DFT results

| crystal | symmetry | system | method | result |
|---|---|---|---|---|
| ilmenite-type magnesium metagermanate | #148 | +1.5% uniaxial strain along [11-20], other dimensions held | LDA | average distance from each atom to its closest neighbor 1.894 Å; shortest Ge–X distance (X in the first shell) 1.862 Å; maximum first-shell Ge–neighbour separation r_max 1.959 Å |
| hcp rhodium | - | - | rev-vdW-DF2 | DOS near E_F (about ±0.2 eV) 1.670 states/eV per atom; Fermi-surface average of v_F 4.035 10⁵ m/s |
| HfGeO4 | P-4m2 | - | PBE | calculated direct gap E_g,dir 1.226 eV |
| B4SbP3 | #215 | +3% biaxial strain in the (110) plane | PBE+D3(BJ) | m_h* (harmonic average over directions) 0.301 mₑ |